Simulation summary

Formula, Space group, System, Functional, Remark, Result
WC, P-6m2, "WC-type structure, in biaxial tension in (0001), equal strains in the plane, free along its normal", DFT (r2SCAN), -, mean in-plane true stress σ∥ (biaxial ε = 12%) 64.4 GPa; mean in-plane true stress σ∥ (biaxial ε = 14%) 68.5 GPa
α-cristobalite SiO₂(101) slab bearing 4.9 single silanols (≡Si-OH) per square nanometer of surface, -, "band of the O-H stretch of weakly hydrogen-bonded OH bonded to Si and Sn (one mode per cell) at the reacting site after the step Sn-O-H* + HfCl4 → Sn-O-HfCl3* + HCl (earlier: SnCl4 binds at O-H and loses Cl as HCl, then H2O replaces the grafted group's Cl with OH, releasing HCl (three times)), 1.6 nm² cell", rev-vdW-DF2, such values missed their lab check in r2SCAN+rVV10; the product may have lower forms, vibrational frequency in the harmonic approximation 3357 cm^-1